Computed values

PBEsol predicts that cubic Sc$_{2}$GeS$_{4}$ in Fd$\bar{3}$m, cubic has a m$_{e}$* of 0.58 mₑ. PBEsol gives rhombohedral La$_{2}$Rh intermetallic in R$\bar{3}$m, rhombohedral a cell length a of 4.241 Å, a ρ of 7.107 g/cm^3 and a ⟨d$_{NN}$⟩ of 2.846 Å. PBEsol predicts that Pt10GaPb in Pmmm (remark: without LO-TO splitting) has a top zone-centre optical mode of 198 cm-1. PBEsol gives orthorhombic cesium gold hafnium selenide (Cs$_{2}$Au$_{2}$HfSe$_{4}$) in C222, orthorhombic a m$_{e}$* of 0.23 mₑ.